First-principles data

PBE0-D3(BJ) run on gas-phase reaction Al(CH3)ClI → AlCl + CH3I finished: imaginary-mode wavenumber at the first-order saddle point, sign dropped = 892 1/cm, stretched Al-C bond length in the TS geometry (bond breaking) = 2.618 Å, stretched Al-I bond length in the TS geometry (bond breaking) = 2.734 Å, d(C–I) at the transition state for the incipient bond = 2.583 Å
PBE0-D3(BJ) run on gas-phase reaction Ir(C5Me5)(chd) + H2 → IrH(chd) + C5Me5H, chd: 1,3-cyclohexadiene finished: absolute wavenumber of the transition state's imaginary normal mode = 609 1/cm, breaking H-H bond length in the transition state = 1.762 Å, TS Ir-C bond distance (cleaving bond) = 2.527 Å, r‡(C···H), forming = 1.682 Å, r‡(Ir···H), forming = 1.591 Å
PBE0-D3(BJ) run on gas-phase reaction WO2F2 + SiH4 → WO2HF + SiH3F finished: absolute wavenumber of the transition state's imaginary normal mode = 243 1/cm, TS Si-H bond distance (cleaving bond) = 1.719 Å, TS W-F bond distance (cleaving bond) = 2.082 Å, r‡(W···H), forming = 1.827 Å, r‡(F···Si), forming = 1.873 Å
PBE0-D3(BJ) run on gas-phase reaction SiMe3Cl + HF → SiMe3F + HCl finished: absolute wavenumber of the transition state's imaginary normal mode = 278 1/cm, TS F-H bond distance (cleaving bond) = 1.028 Å, TS Si-Cl bond distance (cleaving bond) = 2.527 Å, r‡(Cl···H), forming = 1.678 Å, r‡(Si···F), forming = 2.047 Å
PBE0-D3(BJ) run on the gas-phase reaction AlCl2(NiPr2) → AlHCl2 + iPrN=CMe2 finished: absolute wavenumber of the transition state's imaginary normal mode = 586 1/cm, TS C-H bond distance (cleaving bond) = 1.720 Å, TS Al-N bond distance (cleaving bond) = 1.897 Å, r‡(Al···H), forming = 1.671 Å
PBE0-D3(BJ) run on gas-phase reaction Ir(EtCp)(cod) + H2O → Ir(OH)(cod) + EtCpH, cod: 1,5-cyclooctadiene finished: absolute wavenumber of the transition state's imaginary normal mode = 903 1/cm, TS O-H bond distance (cleaving bond) = 1.339 Å, TS Ir-C bond distance (cleaving bond) = 3.197 Å, r‡(C···H), forming = 1.281 Å, r‡(Ir···O), forming = 2.037 Å
PBE0-D3(BJ) run on gas-phase reaction Si(NHiPr)(OMe)3 → Si(NH2)(OMe)3 + propene finished: absolute wavenumber of the transition state's imaginary normal mode = 876 1/cm, TS C-H bond distance (cleaving bond) = 1.771 Å, TS N-C bond distance (cleaving bond) = 1.605 Å, r‡(N···H), forming = 1.117 Å
PBE0-D3(BJ) run on gas-phase reaction Zr(NEt2)4 → Zr(NHEt)(NEt2)3 + C2H4 finished: absolute wavenumber of the transition state's imaginary normal mode = 1065 1/cm, TS C-H bond distance (cleaving bond) = 1.686 Å, TS N-C bond distance (cleaving bond) = 1.523 Å, r‡(N···H), forming = 1.165 Å